## zirconium triiodide (ZrI3) in Pnnm
r2SCAN+D4 results
calculated band gap: 0.54 eV

## NaGe2N3 in Cmc21
HSE06 results
calculated band gap: 4.01 eV

## RbNdBeO3 in P63/mmc
HSE06 results
remark: 4f levels left out
calculated band gap: 4.39 eV

## La3AlO6 in Cmc21
r2SCANh results
calculated band gap: 5.61 eV

## CaCdB2O5 in P21/c
r2SCANh results
calculated band gap: 4.76 eV

## BaSe2 in C2/c
r2SCAN+rVV10 results
calculated band gap: 1.03 eV

## Ca2BrCl3 in Pn-3m
DD-r2SCANH with spin-orbit coupling results
calculated band gap: 7.35 eV

## corundum-type Mg4Nb2O9
HSE06 results
calculated band gap: 5.38 eV

## PdRh2TiTe6 in P-31c
r²SCAN results
calculated band gap: 0.00 eV

## KCd3InO5 in R3m
HSE06 results
calculated band gap: 0.05 eV

## Cs3CoO3F in P21/m
r2SCAN+rVV10 results
calculated band gap: 1.32 eV

## KMg4As3 in P4/mmm
HSE06 results
calculated band gap: 1.55 eV

## Ho2NiPt7 in P4/mmm
r²SCAN results
remark: 4f levels left out
calculated band gap: 0.00 eV

## KZr2Ga2Te2 in I4/mmm
r²SCAN results
calculated band gap: 0.00 eV

## NaCe(CO3)2 in Pmc21
r²SCAN results
calculated band gap: 1.00 eV

## CuHg3Te4 in P-43m
r²SCAN results
calculated band gap: 0.00 eV

## Os2SbAsTe2 in P-1
HSE06 results
calculated band gap: 1.61 eV

## KNaZnGe in Pmmn
HSE06 results
calculated band gap: 0.41 eV

## LaOsIrSi in Cmcm
r²SCAN results
calculated band gap: 0.00 eV

## AuInTe2 in I-42d
HSE06 results
calculated band gap: 0.00 eV

## Pd3Au2 in C2/m
r2SCAN+rVV10 results
calculated band gap: 0.00 eV

## Cu3VTe2Se2 in Cmm2
HSE06 results
calculated band gap: 1.25 eV

## K2Pd3O4 in Fddd
HSE06 results
calculated band gap: 2.71 eV

## BaBeSiO4 in F-43m
HSE06 results
calculated band gap: 5.62 eV

## Cs2KNbSn5 in Cmcm
r²SCAN results
calculated band gap: 0.00 eV

## ZrTiSb in I4/mmm
r²SCAN results
calculated band gap: 0.00 eV

## barium yttrium oxide (BaY2O4) in Cmcm
HSE06 results
calculated band gap: 4.41 eV

## CaMg2Zn3P4 in P-3m1
r2SCANh results
calculated band gap: 1.42 eV

## BaPb2F6 in I4/mmm
PBE0 results
calculated band gap: 6.20 eV

## Ra2LaTaO6 in Fm-3m
HSE06 results
calculated band gap: 5.02 eV

## KLiMnTe2 in I-4m2
HSE06 results
calculated band gap: 2.70 eV

## LiTaNb2N4 in Pnnm
r²SCAN results
calculated band gap: 0.00 eV